Simulation summary

When CsAuI2Cl [I4/mmm] is calculated with DFT-PBE, the volume per atom is 41.2 Å^3/atom.